Task: estimate the DFT (PBEsol) result for Co substituting for Ir at the Σ3 (111)[1-10] symmetric tilt grain boundary in IrAl with the CsCl structure (one solute per 0.62 nm² of boundary area) (remark: not checked against measurements).
Answer: segregation energy from a substitutional site in bulk IrAl (negative if bound) (most stable site) 0.21 eV

Task: estimate the hybrid DFT (HSE06) result for a regular Si-O bond near the Si4O5N2/Si(001) interface (1.4 Å into the amorphous Si4O5N2 from interface 1, total charge 0, reaction: among the atoms of Si-O + H2, a step that breaks H-H and forms Si-H and O-H) (remark: one path at one site in one model; a more direct path may be much lower; not checked against measurements).
Answer: forward barrier 2.75 eV

Task: estimate the LAK on r²SCAN geometries result for an In atom (bonded to 5 O; to 6 O without the defect; 3.89 Å from the defect) at an O vacancy with one H 2.8 Å away (charge -1; as H on metal; the missing O was bonded to 4 In; the metals nearest to the vacant site are In at 1.7 Å, In at 2.0 Å, In at 2.2 Å, In at 2.4 Å and Ga at 3.4 Å) in In-Ga-Zn oxide (amorphous, 3:2:1 metal atomic ratio) (remark: such values missed their lab check, which had only other elements; a learned potential made the glass; it may ionize in a larger cell; metals trap two of the electrons, and in HSE06 such forms are almost never as stable as charge +1).
Answer: quadrupole coupling C_Q of ¹¹⁵In 280 MHz

Task: estimate the LAK on r²SCAN geometries result for an In atom (bonded to 5 O at 2.08 to 2.25 Å) in In-Ga-Zn oxide (amorphous, 2:1:2 metal atomic ratio) (quenched sample no. 6, free of defects) (remark: such values missed their lab check, which had only other elements; a learned potential made the glass).
Answer: quadrupole coupling C_Q of ¹¹⁵In 122 MHz

Q: What does PBEsol ΔSCF on HSE06 geometries give for a Si atom (bonded to 1 H at 1.69 Å and 4 Si at 2.34 to 2.54 Å; bonded to the added H; 8.0 Å into the Si from the other interface) at interstitial H (charge -1; 8.9 Å into the Si from the interface) in a stack of Si(001) with an overlayer of SiO2 (remark: atoms' shifts narrowly missed their lab check; one small model of the interface; the frozen core made Si's shifts 12% too large in test molecules)?
A: The core-level Si 2p binding-energy shift (relative to the mean line inside the Si without the defect) is -0.41 eV, the initial-state part of the Si 2p shift (relative to the mean line inside the Si without the defect) is -0.42 eV and the final-state (screening) part of the Si 2p shift (relative to the mean line inside the Si without the defect) is 0.01 eV.

Q: What does PBEsol on rescaled r²SCAN geometries give for a free-standing 1.23 nm thick (11-20) film of Cu2Al3 (P-3m1) (6 atomic layers)?
A: The density of states at the Fermi level is 0.274 states/(eV atom).

Q: What does r²SCAN with semicore states give for an In atom (bonded to 6 O at 2.09 to 2.36 Å) in amorphous InGaO_x (In/Ga = 3/1) (quenched sample no. 6, free of defects) (remark: such values missed their lab check, which had only other elements; a learned potential made the glass)?
A: The quadrupole coupling C_Q of ¹¹⁵In is 177 MHz.

Q: What does HSE06 (partly with r²SCAN force constants) + T-matrix and Boltzmann transport give for Fe incorporated on the Ga sublattice in alpha-Ga2O3 (R-3c) (q = +2, S = 3/2, without phonon–carrier scattering, n_def = 1×10²⁰ cm⁻³) (remark: the same calculation in r2SCAN missed its lab check on dopants that give free carriers; the defect's scattering is probably a little low; leaves out scattering by the defect's spin or reorientation)?
A: The lattice thermal conductivity at 300 K (perpendicular to c) is 12.9 W/(m K) and the lattice thermal conductivity at 300 K (along c) is 14.2 W/(m K).

Task: estimate the DD-PBE0 on HSE06 geometries result for a complex of the C self-interstitial and Ti incorporated on the Si sublattice in 4H-SiC (4H polytype, charge -1, spin 1/2, on the quasi-cubic site of Si, about Cs symmetry, nucleus: Ti with 5 C at 1.91 to 2.09 Å, part of the defect, 1.91 Å from the atom with the most spin) (remark: not checked against measurements).
Answer: quadrupole coupling eQVzz/h of ⁴⁷Ti -46.9 MHz

Task: estimate the DD-PBE0 on HSE06 geometries result for a complex of a Si substitutional and a Be substitutional in cubic diamond (C) (charge -1, spin 1/2, about C3v symmetry, nucleus: C with 4 C at 1.53 to 1.55 Å, 4.95 Å from the atom with the most spin, mean of 3 alike).
Answer: isotropic ¹³C hyperfine coupling a 18.5 MHz, axial ¹³C hyperfine coupling b (A∥ = a + 2b) 1.94 MHz and net spin on the atom (in its Voronoi cell) 0.016 electrons

Q: What does r²SCAN+rVV10 give for the etch step (*Cl)2(*O)2AlCl → the surface without it + AlCl3(g) (AlCl3 leaving; once the site has reacted with 3 HCl) on clean alpha-Al2O3 (1-102) (A_cell = 1.22 nm²) (remark: the saddle covers only part of the step)?
A: The zero-point correction to the activation barrier is 0.00 eV.

Q: What does hybrid DFT (HSE06) give for Hf substituting for Si close to the interface of SiO2 with the polar 4H-SiC surfaces (2.5 Å into the amorphous SiO2 from interface 2, the C face, (000-1), of 4H-SiC against SiO2, at a site bonded to 1 C + 3 O) (remark: one site in one model; its rebonding leaves an atom further out short of a bond)?
A: The net spin moment (charge state +1) is 1 μB, the length of the Hf atom's shortest bond, to O (charge state +1) is 1.896 Å, the intrinsic atomic orbital (IAO) charge of the Hf atom (charge state +1) is 1.68 e and the largest Hirshfeld spin of one atom, on C (charge state +1) is 0.58 μB.

Q: What does r²SCAN+rVV10 on rev-vdW-DF2 geometries give for an ordered monolayer of the phosphonic acid C12H24F3O3P (R-PO(OH)2 → RPO3H* + H*, R = 12,12,12-trifluorododecyl, H* on a surface anion) on bare w-ZnO(10-10) (surface density 2.39 molecules per nm², 2 in each cell) (remark: not checked against measurements; protons moved, so the layer isn't quite the equation's product)?
A: The reaction energy per molecule (from the uncoated surface and the gas, negative if favourable) is -4.39 eV.

Q: What does DFT (r2SCAN) give for Zn diffusing interstitially in rhombohedral LaAlO3 (path: the lowest for long-range travel, charge +2) (remark: rough, as the host's stress is far from linear; not checked against measurements)?
A: The lowest principal value of the saddle's elastic dipole less the ground state's orientation average (positive if it expands the crystal) is -9.1 eV, the middle principal value of the saddle's elastic dipole less the ground state's orientation average (positive if it expands the crystal) is -5.7 eV and the highest principal value of the saddle's elastic dipole less the ground state's orientation average (positive if it expands the crystal) is 28.1 eV.

Task: estimate the r²SCAN+rVV10 result for Ir_2 on clean Ge(100)-p(2×2) with buckled dimers (lowest-energy structure found, surface reactions included) (remark: this method missed its lab check; may include a change of the surface itself; an atom lies within the surface; it reacts with the surface, and a lower structure may well be missing).
Answer: binding energy per atom against isolated adatoms (positive if bound) 0.01 eV

Task: estimate the binary-encounter-Bethe (BEB) theory on G0W0 levels//ωB97X-D3(BJ) result for gaseous CoCp(NH3) (name: ammine(cyclopentadienyl)cobalt) (remark: not checked against measurements).
Answer: peak total electron-impact ionization cross section 22.0 Å² and electron energy at the peak of the ionization cross section 78 eV